DFT results

Al on Si's site next to S on Si's site in diamond cubic Si (Fd-3m) (charge 0, spin 1/2, about Cs symmetry, nucleus: Si with 4 Si at 2.35 to 2.36 Å, 5.77 Å from the atom with the most spin, mean of 2 alike) was studied in PBEsol on HSE06 geometries, where its net unpaired spin inside the atomic Voronoi polyhedron equals 0.015 electrons.